DFT results

Pb2SeF2 (001) surface [I4/mmm]
functional: r²SCAN+rVV10
surface energy: 0.46 J/m^2

Ag3O (2-1-11) surface [P-31m]
functional: DFT-r2SCAN
surface energy: 0.87 J/m^2

SnGe25Si14 (110) surface [P-4]
functional: DFT-r2SCAN
surface energy: 1.26 J/m^2

Ac3GeN (110) surface [Pm-3m]
functional: DFT-r2SCAN
remark: perhaps lowered by a distortion
surface energy: 0.54 J/m^2

Na2Sr10Zn12O22(O2) [P1], (101) facet
functional: DFT-r2SCAN
surface energy: 0.74 J/m^2

B4AsP3 (116) surface [I-42m]
functional: DFT-r2SCAN
remark: may be polar
surface energy: 1.99 J/m^2

HfNTe (0001) surface [R-3m]
functional: DFT-r2SCAN
surface energy: 0.03 J/m^2

NaSc7Ta2C6Cl6 (001) surface [C2/m]
functional: DFT-r2SCAN
surface energy: 0.28 J/m^2

LuHO (211) surface [F-43m]
functional: DFT-r2SCAN
surface energy: 1.42 J/m^2

MnFeSi2 [P21], (001) surface
functional: DFT-r2SCAN
surface energy: 1.89 J/m^2

Ta2Co3Al (21-30) surface [P6_3/mmc]
functional: DFT-r2SCAN
surface energy: 2.83 J/m^2

Cu2HgSnSe3S [Cm], (110) surface
functional: DFT-r2SCAN
surface energy: 0.37 J/m^2